DFT results

dissociative (e,2e) reaction of gas-phase SnH(OH)2 leading to neutral Sn(OH)2 and the H⁺ ion | CCSD(T)//ωB97X-D3(BJ) (remark: not checked against measurements) | thermochemical threshold energy at 0 K: 14.47 eV
the gas-phase dissociative electron attachment e⁻ + Sb2 → Sb⁻ + Sb, parent molecule: diantimony | CCSD(T)//ωB97X-D3(BJ) (remark: not checked against measurements) | thermochemical threshold energy at 0 K: 1.62 eV
reaction SiCl<sub>3</sub>(OSiH<sub>3</sub>)(g) + e⁻ → SiCl<sub>3</sub>(g) + SiH<sub>3</sub>O⁻(g) | ωB97M-V//ωB97X-D3(BJ) (remark: not checked against measurements) | thermochemical threshold energy at 0 K: 2.63 eV
neutral loss of NH<sub>3</sub> on electron ionization of gaseous SnF<sub>4</sub>(NH<sub>3</sub>) (products: SnF<sub>4</sub>⁺ + NH<sub>3</sub> + 2 e⁻) | r2SCAN-D4//ωB97X-D3(BJ) (remark: not checked against measurements) | thermochemical threshold energy at 0 K: 14.85 eV
gas-phase dissociative ionization e⁻ + Sn(tBu)(NMe2) → Sn(tBu)⁺ + NMe2 + 2 e⁻ | PBE0-D3(BJ)//ωB97X-D3(BJ) (remark: not checked against measurements) | thermochemical threshold energy at 0 K: 9.02 eV
gas-phase dissociative electron attachment e⁻ + chd → C6H7⁻ (SMILES [CH]1C=CC=CC1) + H, parent molecule: 1,3-cyclohexadiene | PBE0-D3(BJ)//ωB97X-D3(BJ) (remark: not checked against measurements) | thermochemical threshold energy at 0 K: 2.57 eV
gas-phase ion-pair formation e⁻ + AlMe2(PH3) → AlMe(PH3)⁺ + CH3⁻ + e⁻ | B2GP-PLYP-D3(BJ)//ωB97X-D3(BJ) (remark: not checked against measurements) | thermochemical threshold energy at 0 K: 8.70 eV
the gas-phase dissociative electron attachment e⁻ + GaMeEt → GaEt + CH3⁻ | CCSD(T)//ωB97X-D3(BJ) (remark: not checked against measurements) | thermochemical threshold energy at 0 K: 1.36 eV
reaction SiH<sub>2</sub>I<sub>2</sub>(g) + e⁻ → SiH<sub>2</sub>I⁺(g) + I⁻(g) + e⁻ | B2GP-PLYP-D3(BJ)//ωB97X-D3(BJ) (remark: not checked against measurements) | thermochemical threshold energy at 0 K: 7.70 eV
electron-impact cracking of InClBr<sub>2</sub> gas to InBr<sub>2</sub>⁺ + Cl + 2e⁻ | ωB97M-V//ωB97X-D3(BJ) (remark: not checked against measurements) | thermochemical threshold energy at 0 K: 11.46 eV
process e⁻ + Fe(CO) → Fe⁻ + CO (DEA, gas phase) | ωB97M-V//ωB97X-D3(BJ) (remark: not checked against measurements; unsure, as CCSD(T) disagrees; a ground state's spin is unsure; the neutral has a lower form) | thermochemical threshold energy at 0 K: -0.21 eV
the gas-phase ion-pair formation e⁻ + FeCp(CO) → FeCp⁻ + CO⁺ + e⁻ | r2SCAN-D4//ωB97X-D3(BJ) (remark: not checked against measurements) | thermochemical threshold energy at 0 K: 15.31 eV
the gas-phase ion-pair formation e⁻ + EtCp → C7H8⁺ (SMILES CCC1=CC=C[C]1) + H⁻ + e⁻, parent molecule: ethylcyclopentadienyl radical | CCSD(T)//ωB97X-D3(BJ) (remark: not checked against measurements; a ground state's spin is unsure) | thermochemical threshold energy at 0 K: 12.28 eV
the gas-phase dissociative electron attachment e⁻ + SeH(OEt) → Se(OEt) + H⁻ | CCSD(T)//ωB97X-D3(BJ) (remark: not checked against measurements) | thermochemical threshold energy at 0 K: 2.26 eV
reaction Ni(CO)(PH<sub>3</sub>)(g) + e⁻ → Ni(PH<sub>3</sub>)⁻(g) + CO(g) | PBE0-D3(BJ)//ωB97X-D3(BJ) (remark: not checked against measurements; the double hybrid and the other functionals disagree) | thermochemical threshold energy at 0 K: 1.70 eV
F atom elimination from MoF<sub>2</sub>Cl<sub>4</sub> upon gas-phase electron capture to leave the MoFCl<sub>4</sub>⁻ anion | ωB97M-V//ωB97X-D3(BJ) (remark: not checked against measurements; far from the other functionals) | thermochemical threshold energy at 0 K: -1.60 eV